Simulation summary

pristine W(110), reaction thiophene → C4H4S* (with its ring open), in-plane cell area 1.13 nm²; RPBE//r2SCAN+rVV10 (remark: r2SCAN+rVV10 missed its lab check on barriers; the saddle may be that of another motion); activation barrier (from the adsorbed state) 0.08 eV; transition-state energy (relative to the separated reactants) -1.24 eV
H/Si(100)-(2×1) at one H per dimer atom, reaction MoOF4 → MoOF3* + F* (opening one of the surface's Si-Si bonds), in-plane cell area 1.18 nm²; optB88-vdW//r2SCAN+rVV10 (remark: r2SCAN+rVV10 missed its lab check on barriers; a lower path may exist; a spin crossing wasn't calculated; a structure isn't fully relaxed; an electron probably moves on adsorption); activation barrier (from the adsorbed state) 1.22 eV
α-cristobalite SiO<sub>2</sub>(101) with 4.9 single Si-OH groups per nm², reaction O-Hf(MeCp)2(OMe)* + O3 → O-Hf(MeCp)(OMe)(MeCpO3)* (oxidant's insertion; following O-H* + Hf(MeCp)2Me(OMe) → O-Hf(MeCp)2(OMe)* + CH4; the grafted Hf is bonded to one O of the surface), in-plane supercell area 1.63 nm²; r2SCAN+rVV10 (remark: not checked against measurements; one determinant describes ozone poorly); activation barrier (from an intermediate) 0.10 eV; transition-state energy (relative to the separated reactants) -0.62 eV; reverse barrier 0.43 eV; overall barrier (largest rise from any state to a later one) 0.10 eV
β-phase Si<sub>3</sub>N<sub>4</sub> (0001) surface functionalized with NH<sub>2</sub> at 6.0 groups/nm² and NH at 6.0 groups/nm², etch step (*N)2(*NH)Si(OH) + HF(g) + H2O(g) → (*N)2SiF(OH)···*NH2 + H2O(g) (HF adding across the Si-N back bond (to *NH), with H2O as the proton's relay), A<sub>cell</sub> = 1.50 nm²; r2SCAN+rVV10 (remark: this method missed its lab check on barriers); activation barrier (from the adsorbed state) 1.30 eV; transition-state energy (relative to the separated reactants) -0.03 eV; reverse barrier (from an intermediate) 0.79 eV
amorphous HfO<sub>2</sub> surface with an OH density of 6.7 nm⁻², reaction BuCCH → C6H9* + H* (by C-H scission; BuCCH = 1-hexyne), in-plane cell area 1.19 nm²; ωB97M-V//r2SCAN+rVV10 (remark: r2SCAN+rVV10 missed its lab check on barriers; one patch of a glass that a learned potential made); activation barrier (from the adsorbed state) 1.14 eV; transition-state energy (relative to the separated reactants) 0.10 eV
Si0.5Ge0.5(100)-(2×1), with one H on each dimer atom, etch step (*Si)2(*SiH)GeF + HF(g) → (*Si)2GeF2 + *SiH2 (HF breaking the Ge-Si dimer bond), at a site where one Ge atom starts bonded to F at 1.76, Si at 2.40, Si at 2.41, Si at 2.45 Å, 1.22 nm² cell; HSE06-D3(BJ)//r2SCAN+rVV10 (remark: r2SCAN+rVV10 missed its lab check on barriers; one random arrangement of the alloy); activation barrier (from the adsorbed state) 1.62 eV; transition-state energy (relative to the separated reactants) 1.22 eV; reverse barrier 1.78 eV
amorphous Al2O3 with 7.2 OH per nm², carrying the product of O-H* + Ru(tmm)(CO)3 → O-Ru(CO)3(tmm·H)*, reaction Ru(CO)3(tmm·H)* + H2 → Ru(CO)2(tmm·H)(H2)* + CO, 1.11 nm² cell; rev-vdW-DF2//r2SCAN+rVV10 (remark: not checked against measurements; a higher saddle may lie on the way; a lower path may exist; one patch of a glass that a learned potential made; the ligand could probably leave far faster unaided; the precursor's own reaction is doubtful; the saddle covers only part of the step; the saddle may be that of another motion; the slab has a lower form); activation barrier (from the adsorbed state) 1.44 eV; transition-state energy (relative to the separated reactants) 1.32 eV
bare TiN(100), reaction [C4H9N]H* + Ru(EtCp)2 → [C4H9N]Ru(EtCp)* + EtCpH (Ru(EtCp)2 = bis(ethylcyclopentadienyl)ruthenium) at a full inhibitor layer of butylamine (bound by BuNH2 → C4H10N* + ½ H2; 5.6 per nm²), 1.78 nm² cell; optB88-vdW//r2SCAN+rVV10 (remark: not checked against measurements; a structure isn't fully relaxed; from a constrained structure, not a true saddle; its electronic state is in doubt); activation barrier (from the adsorbed state) 7.52 eV
H-terminated GaN(0001) apart from the reaction site, reaction GaCl3(g) + NH2* → NH(GaCl2)* + HCl(g) (exchange with a surface group; the two bonds swap partners) at a surface Ga atom, 0.75 ML H coverage, H on an adjacent Ga, 1.05 nm² surface cell; rev-vdW-DF2//r2SCAN+rVV10 (remark: not checked against measurements; the surface rearranged as it relaxed); activation barrier (from the adsorbed state) 1.65 eV; transition-state energy (relative to the separated reactants) -0.51 eV; reverse barrier (from the adsorbed products) 0.04 eV; overall barrier (largest rise from any state to a later one, desorption included) 1.95 eV
bare Ge(001)-2×1 surface, reaction SiH3CH3(g) → SiH2CH3* + H* (dissociative adsorption) at the two atoms of one dimer (bare Ge and bare Ge), in-plane supercell area 2.56 nm²; rev-vdW-DF2//r2SCAN+rVV10 (remark: r2SCAN+rVV10 missed its lab check on barriers); activation barrier (from the adsorbed state) 0.69 eV; transition-state energy (relative to the separated reactants) 0.31 eV; reverse barrier 1.54 eV; overall barrier (largest rise from any state to a later one) 0.69 eV